DFT results

formula & system & method & remark & result \\
\hline
geminal-silanol-terminated α-quartz SiO$_2$(0001) (9.7 OH nm⁻²) & etch step (*O)2SiF2 + COF2(g) → (*O)SiF3 + *OCOF (COF2 breaking the Si-O back bond), 1.44 nm² surface cell & r2SCAN+rVV10 & not checked against measurements & ΔE$_{ads}$ prior to reaction (< 0 when bound) -0.45 eV; energy of reaction (infinitely separated reactants to product) 0.52 eV \\
mono-H-terminated Si(111), one H per top-layer Si & etch step (*Si)2SiF2 + HCl(g) → (*Si)SiClF2 + *SiH (HCl breaking the Si-Si back bond; once the site has reacted with 1 HF), 1.15 nm² surface cell & ωB97M-V//r2SCAN+rVV10 with a CCSD(T) cluster correction & not checked against measurements & ΔE$_{ads}$ before reaction (negative if bound) -0.19 eV; product energy with respect to the separated reactants -0.72 eV \\